First-principles data

Crystal	System	Theory	Remark	Thermochemical onset at 0 K [eV]
dissociative electron attachment to gas-phase AlH2(NiPr2) producing AlH2⁻ and NiPr2	-	PBE0-D3(BJ)//ωB97X-D3(BJ)	not checked against measurements	2.77
loss of Cl⁻ from SnCl4(OH2) on gas-phase electron attachment to leave neutral SnCl3(OH2)	-	PBE0-D3(BJ)//ωB97X-D3(BJ)	not checked against measurements	-0.15
the gas-phase dissociative electron attachment e⁻ + Zr(MeCp)2(OMe) → Zr(MeCp)(OMe) + MeCp⁻	-	B2GP-PLYP-D3(BJ)//ωB97X-D3(BJ)	not checked against measurements	2.93
gas-phase dissociative electron attachment e⁻ + AlH2(NEtMe2) → AlH(NEtMe2)⁻ (as loosely held pieces) + H	-	r2SCAN-D4//ωB97X-D3(BJ)	not checked against measurements	2.89
gas-phase dissociative ionization e⁻ + Hthd → (CH3)3CC(OH)CHCO⁺ + tBu + 2 e⁻	parent molecule: 2,2,6,6-tetramethyl-3,5-heptanedione (enol)	PBE0-D3(BJ)//ωB97X-D3(BJ)	-	9.45
loss of F⁻ from CH3CHF2 on gas-phase electron attachment to leave neutral CH3CHF	parent molecule: 1,1-difluoroethane	CCSD(T)//ωB97X-D3(BJ)	not checked against measurements	1.83
the gas-phase dissociative electron attachment e⁻ + Hf(NEt2)4 → Hf(NEt2)3⁻ + NEt2	-	B2GP-PLYP-D3(BJ)//ωB97X-D3(BJ)	not checked against measurements	4.14
the gas-phase dissociative electron attachment e⁻ + SiMe3(NH2) → SiMe3 + NH2⁻	-	B2GP-PLYP-D3(BJ)//ωB97X-D3(BJ)	not checked against measurements	3.94
dissociative electron attachment to gas-phase CH3 yielding CH2⁻ + H	-	r2SCAN-D4//ωB97X-D3(BJ)	not checked against measurements	4.09
gas-phase dissociative electron attachment e⁻ + Mo(NtBu)2(NH2)2 → Mo(NtBu)2(NH2) + NH2⁻	-	B2GP-PLYP-D3(BJ)//ωB97X-D3(BJ)	not checked against measurements	3.12
gas-phase electron-impact dissociative ionization e + SiHF2Br → SiF2Br⁺ + H + 2e	-	CCSD(T)//ωB97X-D3(BJ)	not checked against measurements	12.45
dissociative electron attachment to gas-phase AsOBr3 yielding AsOBr2⁻ + Br	-	PBE0-D3(BJ)//ωB97X-D3(BJ)	not checked against measurements	-1.89
reaction ReCl2(g) + e⁻ → ReCl⁺(g) + Cl⁻(g) + e⁻	-	ωB97M-V//ωB97X-D3(BJ)	not checked against measurements	8.80
the gas-phase dissociative ionization e⁻ + SF3 → SF2 + F⁺ + 2 e⁻	-	B2GP-PLYP-D3(BJ)//ωB97X-D3(BJ)	not checked against measurements	19.80
gas-phase dissociative ionization e⁻ + RhCp(CO)(CNMe) → Rh(CO)(CNMe) + Cp⁺ + 2 e⁻	CNMe: methyl isocyanide	B2GP-PLYP-D3(BJ)//ωB97X-D3(BJ)	not checked against measurements	12.02
gas-phase dissociative ionization e⁻ + InCl3(NMe3) → InCl3 + NMe3⁺ + 2 e⁻	-	PBE0-D3(BJ)//ωB97X-D3(BJ)	not checked against measurements	9.08
gas-phase ion-pair formation e⁻ + Zn(NEt2) → Zn⁺ + NEt2⁻ + e⁻	-	CCSD(T)//ωB97X-D3(BJ)	not checked against measurements	9.29
gas-phase dipolar dissociation e⁻ + IrH(CO)3 → IrH(CO)2⁻ + CO⁺ + e⁻	-	CCSD(T)//ωB97X-D3(BJ)	not checked against measurements	14.19
gas-phase dissociative ionization e⁻ + W(CO)4(NCMe) → W(CO)3(NCMe) + CO⁺ + 2 e⁻	NCMe: acetonitrile	PBE0-D3(BJ)//ωB97X-D3(BJ)	not checked against measurements	15.94
gas-phase dissociative electron attachment e⁻ + BH2(NEt2) → BH(NEt2) + H⁻	-	B2GP-PLYP-D3(BJ)//ωB97X-D3(BJ)	not checked against measurements	3.94
the gas-phase dissociative ionization e⁻ + ZrH2 → ZrH + H⁺ + 2 e⁻	-	r2SCAN-D4//ωB97X-D3(BJ)	not checked against measurements; a ground state's spin is unsure	16.48
gas-phase dissociative electron attachment e⁻ + Al(tBu)2 → Al(tBu) + tBu⁻	-	PBE0-D3(BJ)//ωB97X-D3(BJ)	not checked against measurements	1.58
the gas-phase ion-pair formation e⁻ + TiCpMe2 → TiMe2⁺ + Cp⁻ + e⁻	-	PBE0-D3(BJ)//ωB97X-D3(BJ)	not checked against measurements	8.99
gas-phase electron-impact dissociative ionization Ni(O)H + e⁻ → O⁺ + NiH + 2e⁻	-	CCSD(T)//ωB97X-D3(BJ)	not checked against measurements; a ground state's spin is unsure	16.49
gas-phase electron-impact dissociative ionization CFBr2I + e⁻ → F⁺ + CBr2I + 2e⁻	-	PBE0-D3(BJ)//ωB97X-D3(BJ)	-	21.64
gas-phase dissociative ionization e⁻ + Si(allyl)Me3 → Si(allyl)Me2⁺ + CH3 + 2 e⁻	-	B2GP-PLYP-D3(BJ)//ωB97X-D3(BJ)	not checked against measurements	9.69
gas-phase electron-impact dissociative ionization CF2ClBr + e⁻ → Br⁺ + CF2Cl + 2e⁻	-	B2GP-PLYP-D3(BJ)//ωB97X-D3(BJ)	this method's mean absolute error is over its lab check's limit	14.32
the gas-phase dissociative electron attachment e⁻ + SnH3Et → SnH3 + C2H5⁻	-	CCSD(T)//ωB97X-D3(BJ)	not checked against measurements	2.99
gas-phase dissociative electron attachment e⁻ + Ga(C5Me5) → Ga + C5Me5⁻	-	PBE0-D3(BJ)//ωB97X-D3(BJ)	not checked against measurements	2.10
loss of Cl⁻ from AlCl2(NiPr2) on gas-phase electron attachment to leave neutral AlCl(NiPr2)	-	ωB97M-V//ωB97X-D3(BJ)	not checked against measurements	1.62
gas-phase dissociative ionization e⁻ + TiMeCl2 → TiCl2 + CH3⁺ + 2 e⁻	-	CCSD(T)//ωB97X-D3(BJ)	not checked against measurements	12.40
the gas-phase dissociative electron attachment e⁻ + Mo(CF3)F5 → MoF5⁻ + CF3	-	r2SCAN-D4//ωB97X-D3(BJ)	not checked against measurements	-1.71